gas-phase dissociative electron attachment e⁻ + VEtCl3 → VCl3 + C2H5⁻
functional: ωB97M-V//ωB97X-D3(BJ)
remark: not checked against measurements
0 K thermochemical threshold energy: 1.83 eV

gas-phase WO2(OH)⁺ production via e⁻ + WO2(OH)2 → WO2(OH)⁺ + OH + 2e⁻
functional: r2SCAN-D4//ωB97X-D3(BJ)
remark: not checked against measurements
0 K thermochemical threshold energy: 14.19 eV

the gas-phase dissociative ionization e⁻ + SbEtCl2 → SbEtCl + Cl⁺ + 2 e⁻
functional: r2SCAN-D4//ωB97X-D3(BJ)
remark: not checked against measurements
0 K thermochemical threshold energy: 16.51 eV

NH2⁻ formation from gaseous HfCl(NH2)2 by electron-induced ion-pair dissociation, leaving HfCl(NH2)⁺
functional: CCSD(T)//ωB97X-D3(BJ)
remark: not checked against measurements
0 K thermochemical threshold energy: 10.66 eV